We ran DD-PBE0 on HSE06 geometries on a complex of a C substitutional on B and a C substitutional on N in BN in F-43m (charge +1, spin 1/2, about Cs symmetry, nucleus: B with 3 N at 1.53 to 1.54 Å and 1 C at 1.72 Å, 1.72 Å from the atom with the most spin) and found that its a_iso(¹¹B) is 4.04 MHz, its b(¹¹B) (A∥ = a + 2b) is 11.6 MHz, its ¹¹B quadrupolar coupling constant C_Q is 0.91 MHz and its Voronoi spin population of the atom is 0.097 electrons. We ran r2SCAN on HSE06 geometries on B on Al's site next to C on N's site in wurtzite AlN in P63mc (charge 0, spin 1/2, about C1 symmetry, nucleus: B with 1 C at 1.65 Å and 3 N at 1.66 to 1.69 Å, part of the defect, 1.65 Å from the atom with the most spin) (remark: in a test radical the isotropic part was over 25% off the all-electron value) and found that its a_iso(¹¹B) is -23.1 MHz and its b(¹¹B) (A∥ = a + 2b) is 1.22 MHz.